příbramite (CuSbSe2) (space group Pnma, orthorhombic), (001) facet, Sb-terminated, with Se beneath by r2SCAN+rVV10 → surface relaxation Δz of the outer Sb atoms (relative to the slab center, outward positive) -0.14 Å
C5H3Br2HgI2N (space group C2/c) by r2SCAN+rVV10 → E_form 0.0 eV per atom
W6Fe7 mu phase(0001) surface, W-terminated, with Fe beneath by DFT-r2SCAN → E_vac − EF 4.7 eV
In7GaP8 (space group F-43m, cubic), C_P center, site 16e at 0.88 0.88 0.88, in the growth that favours it most by r2SCAN+rVV10 with HSE06 band edges → E_f(q = 0, EF = E_VBM) 2.90 eV, E_f(q = -1, EF = E_VBM) 2.95 eV
DyMn12(110) surface (space group I-4m2, tetragonal), terminated by 2 Mn, with 2 Mn and 2 Mn beneath by DFT-r2SCAN → E_vac − EF 4.0 eV
Sc5Rh4Si10(100) surface (space group P4/mbm, tetragonal), terminated by a half-occupied layer of ScSi2, with Rh, Si, Sc, Si, Si, Sc, Si, Rh, Rh, Si, Sc, Si, Si, Sc, Si, Rh, ScSi2 and Rh beneath by DFT-r2SCAN → mean tensile surface stress (τ11 + τ22)/2 1.6 N/m
CuAl(S0.107Se0.893)2 (space group I-42d, tetragonal), chemically disordered alloy by DFT-HSE06 → computed band-gap energy (incl. SOC) 2.34 eV, computed bowing parameter b of the energy gap 0.17 eV
RuIrPdPt(001) surface (space group P4mm, tetragonal), Pt-terminated, with Ru beneath by DFT-r2SCAN → E_vac − EF 5.2 eV
TlMo6O17 (space group P-3m1, trigonal) by DFT-r2SCAN → E_form -2.1 eV per atom
rutile GeO2, v_Ge center by DFT-r2SCAN (remark: v_Ge(0) can rearrange into a lower defect; the host may rearrange around v_Ge(0); the host may rearrange around v_Ge(-1); v_Ge can rearrange into a lower defect) → transition level ε(0/1−) measured from the VBM 0.78 eV
ZrTe3 (space group P21/m), (101) surface, ending in Te over Zr, Te, Te and Te by r2SCAN+rVV10 → surface relaxation Δz of the outer Te atoms (relative to the slab center, outward positive) -0.16 Å
Gd0.25Dy0.75VO3 (space group Pnma, orthorhombic), chemically disordered alloy by r2SCAN+U → average Gd–O nearest-neighbor distance 2.45 Å, average Dy–O nearest-neighbor distance 2.42 Å